DFT results

Formula; Case; Theory; Remark; Result
amorphous In-Ga-Zn oxide (In:Ga:Zn = 2:3:1); "O atom (bonded to 1 In, 1 Ga and 1 Zn; to 1 In, 1 Ga and 2 Zn without the defect; 2.39 Å from the defect) at interstitial H (charge -1; as a hydroxyl; nearest metals Zn at 2.3 Å, Zn at 2.4 Å, Ga at 2.5 Å, Ga at 2.6 Å and Zn at 2.7 Å)"; r2SCAN meta-GGA; "such values missed their lab check; a learned potential made the glass; metals trap two of the electrons, and in HSE06 such forms are almost never as stable as charge +1"; "¹⁷O C_Q 5.40 MHz; η_Q 0.41"
a-GaZnO (Ga:Zn = 5:1); "O atom (bonded to 3 Ga; 3.95 Å from the defect) at interstitial H (charge +1; as a hydroxyl; nearest metals Ga at 2.4 Å, Ga at 2.4 Å, Ga at 2.8 Å, Ga at 3.0 Å and Ga at 3.1 Å)"; LAK on r2SCAN geometries; "such values missed their lab check; a learned potential made the glass"; ¹⁷O C_Q 4.88 MHz